Within DFT-r2SCAN, the (10-11) surface plane of Sr₃Ga₅ (P6₃/mmc) is found to have an E_surf of 0.73 J m⁻². RbBiO₂ (C2/c) was studied in DFT-r2SCAN, where its compression modulus equals 28 GPa. Within DFT-r2SCAN, Tm2Pt (Pnma) is found to have a formation energy of -1.10 eV atom⁻¹. Within r2SCAN+rVV10, Sc3SeS3 (I4132) is found to have a total magnetic moment per atom of 0.00 μB per atom.